First-principles data

Calculations on tetragonal TaNb14Zn (#123) with r²SCAN yield a partial DOS of Ta 5d states at E_F per eV and Ta atom of 0.81, a partial DOS of Nb 4d states at E_F per eV and Nb atom of 1.03 and a partial DOS of Zn 3d states at E_F per eV and Zn atom of 0.037.